In2Te3 (0001) surface in R-3c, rhombohedral, thickness t = 10.0 Å by PBEsol -> ionization energy 5.44 eV
ZrIrRhIn in I-4m2, Cu substituting for Ir, 1 in 8 by vdW-DF3-opt1 -> density of states within about 0.4 eV of the Fermi level 0.411 states/eV per atom
LaAuS2 in C2/m, (010) surface, 6.9 Å film by r2SCAN -> calculated smallest direct gap 1.744 eV
In2MnS6Ti2 in C2/m, monoclinic by PBEsol -> volume 19.8 Å³ per atom
OSn2Ti6 in P-3m1, trigonal by HSE06 (remark: doubtful: it includes the strain energy of another functional's geometry) -> formation energy -0.91 eV per atom
Cl6CrCsV (11-20) surface in P312, trigonal, thickness t = 6.2 Å by PET-OMat-S (machine-learned potential) -> surface energy 0.17 J/m²
Ce2Ga3Pd4Pt in P-4m2, tetragonal by PET-OMat-S (machine-learned potential) -> volume 19.2 Å³ per atom
BaCu3S3 in Pm-3n, cubic, neutral Cu-on-S antisite defect (Cu_S), 28-atom supercell, referenced to the pure elements by r2SCAN -> formation energy 3.03 eV